DFT results

When hexagonal La3Mg3PtIn2 (P-62m, No. 189) is calculated with DFT-r2SCAN, the electric field gradient (EFG) Vzz at lanthanum nuclei is 8.49 ×10²¹ V/m², the EFG asymmetry parameter η at the La site is 0.01, the modulus of the lanthanum nuclear quadrupole coupling e²Qq/h is 42.3 MHz, the highest nuclear quadrupole resonance frequency of lanthanum is 9.06 MHz, the electric field gradient (EFG) Vzz at magnesium nuclei is 0.13 ×10²¹ V/m² and the EFG asymmetry parameter η at the Mg site is 0.92.

When monoclinic Cs2TlTeSe (P2_1/m, No. 11) is calculated with r2SCAN+rVV10, the electric field gradient (EFG) Vzz at thallium nuclei is -29.5 ×10²¹ V/m², the EFG asymmetry parameter η at the Tl site is 0.60, the electric field gradient (EFG) Vzz at tellurium nuclei is 42.8 ×10²¹ V/m², the EFG asymmetry parameter η at the Te site is 0.59, the electric field gradient (EFG) Vzz at selenium nuclei is 26.1 ×10²¹ V/m² and the EFG asymmetry parameter η at the Se site is 0.11.

When triclinic Fr2Np3O8(TeO3)2 (P-1, No. 2) is calculated with r2SCAN+U, the electric field gradient (EFG) Vzz at francium nuclei is -15.2 ×10²¹ V/m², the EFG asymmetry parameter η at the Fr site is 0.66, the electric field gradient (EFG) Vzz at tellurium nuclei is -46.2 ×10²¹ V/m² and the EFG asymmetry parameter η at the Te site is 0.20.

When orthorhombic LaPdO3 (Pnma, No. 62) is calculated with DFT-r2SCAN, the electric field gradient (EFG) Vzz at lanthanum nuclei is -9.87 ×10²¹ V/m², the EFG asymmetry parameter η at the La site is 0.24, the modulus of the lanthanum nuclear quadrupole coupling e²Qq/h is 49.1 MHz and the highest nuclear quadrupole resonance frequency of lanthanum is 10.5 MHz.

When Ba3ZnMo2O9 (C2) is calculated with r2SCAN+U, the electric field gradient (EFG) Vzz at zinc nuclei is 0.97 ×10²¹ V/m², the EFG asymmetry parameter η at the Zn site is 0.90, the modulus of the zinc nuclear quadrupole coupling e²Qq/h is 2.86 MHz, the highest nuclear quadrupole resonance frequency of zinc is 0.769 MHz, the electric field gradient (EFG) Vzz at molybdenum nuclei is -4.29 ×10²¹ V/m² and the EFG asymmetry parameter η at the Mo site is 0.27.

We ran DFT-r2SCAN on trigonal CaPtSbO6 (P-31c, No. 163) and found that its electric field gradient (EFG) Vzz at calcium nuclei is -1.35 ×10²¹ V/m², its EFG asymmetry parameter η at the Ca site is 0.00, its modulus of the calcium nuclear quadrupole coupling e²Qq/h is 1.33 MHz, its highest nuclear quadrupole resonance frequency of calcium is 0.286 MHz, its electric field gradient (EFG) Vzz at antimony nuclei is 7.42 ×10²¹ V/m² and its EFG asymmetry parameter η at the Sb site is 0.00.

When tetragonal Ca2Rh (I4/mmm, No. 139) is calculated with r2SCAN+rVV10, the electric field gradient (EFG) Vzz at calcium nuclei is -0.06 ×10²¹ V/m², the EFG asymmetry parameter η at the Ca site is 0.00, the modulus of the calcium nuclear quadrupole coupling e²Qq/h is 0.062 MHz, the highest nuclear quadrupole resonance frequency of calcium is 0.013 MHz, the electric field gradient (EFG) Vzz at rhodium nuclei is 5.37 ×10²¹ V/m² and the EFG asymmetry parameter η at the Rh site is 0.00.

When monoclinic CrV2O6 (Pc, No. 7) is calculated with r2SCAN+U, the electric field gradient (EFG) Vzz at chromium nuclei is -1.27 ×10²¹ V/m², the EFG asymmetry parameter η at the Cr site is 0.54, the modulus of the chromium nuclear quadrupole coupling e²Qq/h is 4.61 MHz and the highest nuclear quadrupole resonance frequency of chromium is 2.42 MHz.